DFT results

Formula  Space group  Functional  Result  experiment
MoReSe4  P-6m2  PBE+D3(BJ)  density 8.527 g/cm³; mean distance to the nearest neighbour 2.527 Å; lattice constant a 3.262 Å; lattice constant c 12.64 Å; mean distance from the Se site to its 3 nearest neighbours 2.527 Å  -
Ga2AlBAs4  Cm  r2SCAN  density 4.863 g/cm³; mean distance to the nearest neighbour 2.272 Å; lattice constant a 12.76 Å; lattice constant b 3.846 Å; lattice constant c 6.729 Å; β of the conventional cell 99.56 °  -
TiZrBa₂O₆  P4/mmm, #123  PBEsol  density 6.168 g/cm³; mean distance to the nearest neighbour 2.175 Å; lattice constant a 4.106 Å; lattice constant c 8.141 Å; mean distance from the Ba site to its 12 nearest neighbours 2.895 Å  -
SiSn  Cm, #8  PBEsol  density 4.559 g/cm³; mean distance to the nearest neighbour 2.480 Å; lattice constant a 14.04 Å; lattice constant b 4.214 Å; lattice constant c 7.337 Å; β of the conventional cell 99.85 °  -
Al₇Sn  P4/mmm, #123  PBEsol  density 3.624 g/cm³; mean distance to the nearest neighbour 2.854 Å; lattice constant a 5.966 Å; lattice constant c 3.959 Å; mean distance from the Sn site to its 12 nearest neighbours 2.977 Å  -
MoWReO₉  P2/m, #10  PBEsol  density 5.731 g/cm³; mean distance to the nearest neighbour 1.877 Å; lattice constant a 7.341 Å; lattice constant b 3.773 Å; lattice constant c 7.345 Å; β of the conventional cell 119.7 °  -
Pt₂SiGe  Pmc2₁, #26  PBEsol  density 13.11 g/cm³; mean distance to the nearest neighbour 2.435 Å; lattice constant a 3.665 Å; lattice constant b 5.999 Å; lattice constant c 5.658 Å; mean distance from the Pt site to its 10 nearest neighbours 2.702 Å  -
Al₂Se₃  P6₁, #169  PBEsol  density 3.997 g/cm³; mean distance to the nearest neighbour 2.393 Å; lattice constant a 6.809 Å; lattice constant c 18.06 Å; mean distance from the Al site to its first shell of neighbours 2.467 Å  Al2Se3 (α): density = 3.9 g/cm³ (300 K)